DFT-r2SCAN gives Hg5Se2Te3 [R3m] a V/N of 33.1 A^3/atom. DFT-PBEsol predicts that SnSiO4 [P2/c] has a frequency of the lowest Γ-point optical mode (negative values denote imaginary frequencies) of 151.9 cm^-1, a direction-averaged optical dielectric constant of 4.218, a directionally averaged lattice thermal conductivity κL at 300 K of 18.96 W/m·K, a mean κ_lat of the monoisotopic crystal at T = 300 K of 19.55 W/m·K and a direction-averaged n(0) of 2.054. DFT (LDA) gives Sr9P5N [Cm] (remark: doubtful: it includes the strain energy of another functional's geometry) an enthalpy of mixing ΔH_mix from the C2/m end members Sr3N2 and Sr3P2 of 44.22 meV/atom. r2SCAN+rVV10 predicts that In2Se [P-3m1] ((11-20) in-plane biaxial strain of -1.5%) has a calculated band gap Eg of 0.00 eV. DFT-HSE06 gives Nb4CuSn [I422] a stiffness matrix element C33 of 311.1 GPa, a stiffness matrix element C44 of 111.0 GPa, an isotropic Poisson ratio (VRH) of 0.285, a polycrystalline longitudinal elastic wave velocity vl of 5.867 km/s, a speed of sound (shear waves, polycrystal) of 3.218 km/s and a Debye temperature from elastic constants of 409.7 K. SevenNet-l3i5 (machine-learned potential) predicts that Hf4Ni4AlGaSb2 [I-4] has a heat of formation of -0.64 eV/atom. r2SCAN+SOC gives LaSi3 [Pmmn] a heat of formation of -0.25 eV/atom. DFT-HSE06 gives Cd4SSe3 [Pm] (+0.8% biaxial strain in the (001) plane) a unit cell dimension a of 7.066 Å, a b of 4.335 Å, a lattice parameter c of 7.391 Å, a density of 5.270 g/cm3, a mean nearest-neighbour (NN) spacing of 2.611 Å and a minimum distance from S to its nearest neighbors of 2.565 Å. r2SCAN+D3(BJ) predicts that YGe2TaO8 [I-4m2] (remark: without LO-TO splitting) has a highest Γ-point phonon frequency of 917 cm^-1. DFT-HSE06 gives Al5P2As2Bi [R3m] ((0001) in-plane biaxial strain of -1%) a V/N of 23.1 A^3/atom. PBEsol+D3(BJ) gives zinc-blende GaN [F-43m] a static relative permittivity of 10.3. Experimentally, it has a static permittivity of 9.3 (zincblende). DFT-PBEsol predicts that CaIn2O4 [Cmcm] ((100) in-plane biaxial strain of +1%) has a V/N of 12.8 A^3/atom. MACE-MPA-0+D3(BJ) (machine-learned potential) predicts that Ca3PBrI2 [Pm] has a frequency of the lowest Γ-point optical mode (negative values denote imaginary frequencies) of -26.35 cm^-1. rVV10 gives ScSeF [C2/m] (with the lattice vectors of InSeF) a frequency of the lowest Γ-point optical mode (negative values denote imaginary frequencies) of 65.46 cm^-1. SevenNet-0 (machine-learned potential) gives CrAl3Ga [R-3m] a B0 of 112 GPa. r2SCAN+D3(BJ)-ATM gives geikielite (MgTiO3) [R-3] ((11-20) in-plane biaxial strain of +2%) a direction-averaged optical dielectric constant of 4.363 and a direction-averaged n(0) of 2.089. Experiment gives unstrained MgTiO3 (geikielite (hexagonal), R-3) a refractive index of 2.19 (mean index).